{"formula": "freestanding (101)-oriented ZrO2 thin film 8 cation layers thick, cut from the ferroelectric orthorhombic Pca2_1 phase", "case": "polarization along c, H2O adsorbed on both sides, 1 per side per 37 Å² surface cell", "xc": "r²SCAN+rVV10", "remark": "not checked against measurements; it may have no barrier to the lower form; sensitive to the arrangement of H; only metastable; the k-mesh can miss a band edge", "ionisation energy (polarization's positive face) [eV]": 5.06, "ionisation energy (polarization's negative face) [eV]": 7.08, "electron affinity (polarization's positive face) [eV]": 2.35, "electron affinity (polarization's negative face) [eV]": 4.37, "theoretical band gap (counting any surface states) [eV]": 2.71}
{"formula": "a Si dangling bond (backed by three Si) near the interface of HfSiO4 on Si(001)", "case": "0.6 Å into the Si from interface 2, the lower (001) face of Si against HfSiO4", "xc": "hybrid DFT (HSE06)", "remark": "one site in one model; this method failed its lab check", "effective correlation energy U (charge 0) [eV]": 0.76}
{"formula": "gaseous MnCp(OH)", "case": "name: (cyclopentadienyl)(hydroxo)manganese", "xc": "r²SCAN-D4//ωB97X-D3(BJ)", "remark": "not checked against measurements", "vertical ionization energy [eV]": 7.55, "adiabatic ionization energy [eV]": 7.34, "vertical electron affinity [eV]": 0.12, "adiabatic electron affinity [eV]": 0.31, "anion vertical detachment energy [eV]": 0.55}
{"formula": "interstitial Be in amorphous TaN", "case": "atom relaxed after insertion at the largest voids, unweighted mean over sites", "xc": "PBEsol on r²SCAN geometries", "remark": "the same calculation in r2SCAN missed its lab check; a learned potential made the glass; single hops understate the barrier to diffusion", "barrier of the easiest single hop [eV]": 1.24, "solution energy at the easiest hop's saddle (against bulk Be) [eV]": 0.61}
{"formula": "the reaction cyclo[CCCH(O)CHCHCH]* → cyclo[CCCCH(O)CHCH]* + H* on Mo(321)", "xc": "optB88-vdW//rev-vdW-DF2", "remark": "the same calculation in rev-vdW-DF2 missed its lab check", "activation barrier from the adsorbed reactant [eV]": 1.07}
{"formula": "Ti(OiPr)4 adsorbed on bare W(110)", "case": "intact molecule, surface coverage 0.67 nm^-2", "xc": "rev-vdW-DF2", "shortest bond from adsorbate Ti to surface W [Å]": 2.67}
{"formula": "beta-Si3N4", "sg": "P6_3/m", "case": "N self-interstitial, N↑ − N↓ equivalent to 1 μB at q = 0 and 0 μB at q = -1, higher-lying local minimum at q = -1", "xc": "HISS", "remark": "such values missed their lab check", "vertical emission energy if radiative (electron capture at charge 0) [eV]": 2.20, "vertical photoionization energy (electron release from charge -1) [eV]": 4.30, "vertical emission energy if radiative (hole capture at charge -1) [eV]": 2.32, "vertical photoionization energy (hole release from charge 0) [eV]": 4.43}
{"formula": "non-resonant production of the fragment ion pair Ru⁺ + OH⁻ by electron impact on gaseous Ru(OH)", "xc": "CCSD(T)//ωB97X-D3(BJ)", "remark": "not checked against measurements; an atom's spin-orbit lowering may be too small", "thermochemical threshold energy at 0 K [eV]": 8.69}
{"formula": "polar o-ZrO2 with 6.25% of the cations replaced by Mg and 3.12% of the O sites left vacant as compensation", "case": "(001) film, εxx = εyy = +2%, single SQS cell (Zr30Mg2O62)", "xc": "r²SCAN+rVV10", "density [g/cm³]": 5.633, "effective polar phonon frequency [cm-1]": 261}
{"formula": "gas-phase DEA pathway of FeI(CO)2 with FeI(CO)⁻ as the ionic fragment and CO as the neutral fragment", "xc": "PBE0-D3(BJ)//ωB97X-D3(BJ)", "remark": "not checked against measurements", "thermochemical threshold energy at 0 K [eV]": -0.56}
{"formula": "hydroxylated monoclinic HfO2(-111), with 2.3 terminal OH and 2.3 bridging OH per nm²", "case": "Hf atom (in C4H13HfN2O; bonded to O and 2 N, and to 2 O of the surface) of the adsorbed product of the step O-Hf(NMe2)3* + H2O → O-Hf(NMe2)2(OH)* + HNMe2 (earlier: Hf(NMe2)4 binds at O-H and loses NMe2 as HNMe2), coverage 0.76 per nm²", "xc": "HSE06 ΔSCF on r²SCAN+rVV10 geometries", "remark": "its lab check passed, but had no case like this; its calibration, in a metal, may not carry over; the product may have lower forms; less sure for a transition metal in a compound", "core-level Hf 4f7/2 binding energy (from the vacuum level of the adsorbate-free surface, calibrated to one measured line) [eV]": 20.92}
{"formula": "amorphous SiO2 with 4.1 OH per nm²", "case": "band of the O-H stretch of hydrogen-bonded OH bonded to Si (one mode per cell) at the reacting site before the step O-H* + O-MoCl4* → (O)2MoCl3* + HCl (earlier: MoCl5 binds at O-H and loses Cl as HCl), 1.5 nm² cell", "xc": "r²SCAN+rVV10", "remark": "such values missed their lab check in r2SCAN+rVV10; one small patch, and a learned potential made the glass; rough for a hydrogen-bonded group", "anharmonic wavenumber (Morse estimate) [cm-1]": 3485}
{"formula": "gas-phase reaction ScCl2Br → ScCl2 + Br", "xc": "PBE0-D3(BJ)", "remark": "not checked against measurements", "bond dissociation enthalpy at 298 K [kJ/mol]": 426.4, "reaction entropy at 298 K and 1 bar [J/(mol K)]": 126}
{"formula": "gaseous GeCl3Br", "case": "name: bromotrichlorogermane", "xc": "ωB97M-V without VV10//ωB97X-D3(BJ)", "dipole moment [D]": 0.36}
{"formula": "exchange reaction HfF4(g) + Si2H6(g) → HfHF3(g) + SiH3SiH2F(g)", "xc": "CCSD(T)//ωB97X-D3(BJ)", "remark": "not checked against measurements; the saddle lies below the separated products; its basis overbinds saddles with such heavy atoms, so the barrier is probably too low", "activation enthalpy at 298 K (from separated reactants, singlet path) [kJ/mol]": 87.8}
{"formula": "amorphous In-Ga-Zn oxide (In:Ga:Zn = 2:2:1)", "case": "O atom (bonded to 2 In and 1 Ga; to 2 In and 2 Ga without the defect; 2.91 Å from the defect) at interstitial H (charge -1; as a hydroxyl; nearest metals In at 2.6 Å, Ga at 2.7 Å, In at 2.8 Å, In at 2.9 Å and In at 2.9 Å)", "xc": "LAK on r²SCAN geometries", "remark": "such values missed their lab check; a learned potential made the glass; the structure isn't a minimum in HSE06; metals trap two of the electrons, and in HSE06 such forms are almost never as stable as charge +1; includes a lasting rearrangement of the glass; the sign means little, as η is near 1", "quadrupole coupling C_Q of ¹⁷O [MHz]": 4.81}
{"formula": "Rh deposition on Rh(111) by thermal ALD with sequential exposures to the amidinate Rh(Me-amd)(CO)2 and to CH3CH2OH", "case": "doses: 10 Pa for 2 s then 100 Pa for 10 s, with 5 s purges, Me-amd: N,N'-dimethylacetamidinate", "xc": "a mean-field microkinetic model on r²SCAN+rVV10//rev-vdW-DF2 (worse than guessing on published processes)", "remark": "this model missed its lab check; the model has no sink for the precursor's carbon, so any that stays limits growth; the slab's lower magnetic state isn't used; unlimited, CVD-like growth from an endless supply of gas, with solid C favoured", "net Rh growth per cycle (400 °C) [atoms/nm²]": 12}
{"formula": "cation-codoped polar orthorhombic Hf0.5Zr0.5O2 containing Al (6.25% of cation sites) and Ta (6.25% of cation sites)", "case": "σ = 0, single SQS configuration, Hf14Zr14Al2Ta2O64", "xc": "r²SCAN+rVV10", "remark": "not checked against measurements", "theoretical band gap (counting any defect levels) [eV]": 4.22}
{"formula": "corundum (Al2O3)", "case": "P interstitial, defects of charge +3 at 1×10²⁰ cm⁻³, 300 K, single-mode relaxation time approximation, no scattering by free electrons or holes", "xc": "HSE06 (partly with r²SCAN force constants) + T-matrix and Boltzmann transport", "remark": "the same calculation in r2SCAN missed its lab check on dopants that give free carriers; the defect's scattering is probably a little low", "phonon frequency (below which 50% of the heat is carried) [THz]": 3.7, "phonon mean free path (below which 50% of the heat is carried) [nm]": 73}
{"formula": "wurtzite AlN with Ga on 8.33% of the cation sites and Y on 8.33% of the cation sites", "case": "stress-free, one quasi-random Al40Ga4Y4N48 cell", "xc": "DFT (PBEsol)", "static permittivity perpendicular to c (at fixed strain)": 9.18, "static permittivity along c (at fixed strain)": 10.86}
{"formula": "clean TiN(100)", "case": "reaction Ru(chd)(CO)3 → C9H7O3Ru* + H* (by C-H scission, on the surface's metal atoms; Ru(chd)(CO)3 = tricarbonyl(1,3-cyclohexadiene)ruthenium) at a full inhibitor layer of acetylacetone (enol) (bound by Hacac → C5H7O2* + ½ H2; 3.4 per nm²), less one molecule per cell,, 1.78 nm² surface unit cell", "xc": "rev-vdW-DF2//r²SCAN+rVV10", "remark": "not checked against measurements; from a constrained structure, not a true saddle; its electronic state is in doubt", "activation barrier (from the adsorbed state) [eV]": 2.32}
{"formula": "a free-standing (001) film of 6 cation layers cut from β (C2/m) Ga2O3", "case": "indexed on a 12.2 × 3.0 × 5.8 Å cell, 2×1 cell, with 1 × (O replaced by 2 Cl) on each face per 37 Å² cell", "xc": "one-shot HSE06 on r²SCAN+rVV10 orbitals and geometries", "remark": "not checked against measurements; the k-mesh can miss a band edge", "ionisation energy (mean of both faces) [eV]": 7.76, "electron affinity (mean of both faces) [eV]": 4.44, "theoretical band gap (counting any surface states) [eV]": 3.32}
{"formula": "TiC", "sg": "Fm-3m", "case": "nitrogen atoms randomly occupying carbon lattice sites, C-site fraction 12%, overall site fraction 5.8/100", "xc": "r²SCAN on PBEsol geometries", "density of states at the Fermi level [states/(eV atom)]": 0.17}
{"formula": "HfAl", "sg": "Cmcm", "case": "jump of one host Hf atom into a neighboring Hf vacancy, 3.25 Å jump with fractional vector 1, 0, 0", "xc": "DFT (PBEsol)", "remark": "not checked against measurements", "energy barrier [eV]": 2.37}
{"formula": "clean (100) surface of germanium with p(2×2) ordering of buckled dimers", "case": "surface Ge atom (bonded to H and 3 Ge; 0.4 Å below the adsorbate-free surface's top heavy atom) beside reacted GeH4 (split into GeH3 (on Ge) and H (on Ge)), 0.78 nm⁻² coverage", "xc": "r²SCAN ΔSCF on r²SCAN+rVV10 geometries", "remark": "its lab check passed, but had no case like this; a 3p hole stands in for the 3d one; other products may be lower", "core-level Ge 3d5/2 binding energy (from the vacuum level of the adsorbate-free surface, calibrated to one measured line) [eV]": 33.44, "core-level Ge 3d5/2 binding-energy shift (relative to the substrate's own line) [eV]": -0.36, "initial-state part of the Ge 3d5/2 shift (relative to the substrate's own line) [eV]": -0.51, "final-state (screening) part of the Ge 3d5/2 shift (relative to the substrate's own line) [eV]": 0.15}
{"formula": "wurtzite GaN with Mg on 8.33% of the cation sites and Ge on 8.33% of the cation sites", "case": "stress-free, one quasi-random Ga40Mg4Ge4N48 cell, single domain", "xc": "r²SCAN+rVV10", "clamped-ion piezoelectric constant e33 [C/m²]": -0.80, "internal-strain part of the piezoelectric constant e33 [C/m²]": 1.62, "clamped-ion elastic constant C33 [GPa]": 450}
{"formula": "InGaZnO4 in the amorphous phase", "case": "O atom (neighbours Zn at 2.02 Å (which has 4 O), Zn at 2.04 Å (4 O), In at 2.06 Å (5 O), In at 2.16 Å (6 O)), defect-free quenched configuration #4, spectral broadening 1 eV, measured ZnO peak used as the energy calibration standard", "xc": "r²SCAN with half a core hole", "remark": "not checked against measurements; a learned potential made the glass", "peak cross-section of the O K-edge absorption (1st of 2 peaks) [Mb]": 1.03, "peak cross-section of the O K-edge absorption (2nd of 2 peaks) [Mb]": 1.01}
{"formula": "one iron atom on free-standing monolayer 1H-WS2 with oxygen in place of one sulfur of the upper face", "case": "adsorption from the upper side, 81 sheet atoms per supercell", "xc": "r²SCAN+rVV10", "highest filled level relative to the vacuum (on the atom's side) [eV]": -4.40, "lowest empty level relative to the vacuum (on the atom's side) [eV]": -4.00}
{"formula": "gaseous HfI4", "case": "name: hafnium tetraiodide", "xc": "PBE0-D3(BJ)//ωB97X-D3(BJ)", "remark": "not checked against measurements; probably a little low, as the bonds to iodine come out too short", "vertical electron affinity [eV]": 1.26, "anion vertical detachment energy [eV]": 1.92}
{"formula": "amorphous In-Ga-Zn-O (In:Ga:Zn = 2:1:2)", "case": "O atom (bonded to 3 In and 1 Zn; 2.70 Å from the defect) at interstitial H (charge -1; as H on metal; nearest metals Zn at 1.7 Å, In at 1.8 Å, In at 2.4 Å, In at 3.1 Å and Zn at 3.6 Å)", "xc": "DFT (r2SCAN)", "remark": "such values missed their lab check; a learned potential made the glass; usually not the lowest form at this charge", "quadrupole coupling C_Q of ¹⁷O [MHz]": -1.85, "field-gradient asymmetry η": 0.58}
{"formula": "HfN", "sg": "Fm-3m", "case": "boron atoms randomly occupying nitrogen lattice sites, N-site fraction 6%, overall site fraction 2.9/100", "xc": "DFT (PBEsol)", "typical distance from B to the nearest B [Å]": 4.80, "typical distance from B to the nearest N [Å]": 3.19, "typical distance from B to the nearest Hf [Å]": 2.25, "typical distance from N to the nearest N [Å]": 3.15, "typical distance from N to the nearest Hf [Å]": 2.24, "typical distance from Hf to the nearest Hf [Å]": 3.17}
{"formula": "gas-phase reaction RuCp(allyl)(CO) → RuCp(CO) + allyl", "xc": "a collision-limit estimate on CCSD(T)//PBE0-D3(BJ)", "remark": "not checked against measurements; the program warned about an electronic state", "log10 of an upper bound on the high-pressure rate constant in s⁻¹ (200 °C)": -21.2, "log10 of an upper bound on the high-pressure rate constant in s⁻¹ (300 °C)": -13.9, "log10 of an upper bound on the high-pressure rate constant in s⁻¹ (400 °C)": -8.8}